DFT results

| Formula | Symmetry | Method | Result |
|---|---|---|---|
| Sn3AlZr12 | No. 123 | r2SCAN | average QTAIM atomic volume of Zr 19.6 Å3; average QTAIM atomic volume of Al 24.7 Å3; average QTAIM atomic volume of Sn 30.4 Å3 |
| Ga2RaSb2O7 | No. 155 | r2SCAN | average QTAIM atomic volume of Ra 30.7 Å3; average QTAIM atomic volume of Ga 9.0 Å3; average QTAIM atomic volume of Sb 25.4 Å3; average QTAIM atomic volume of O 17.8 Å3 |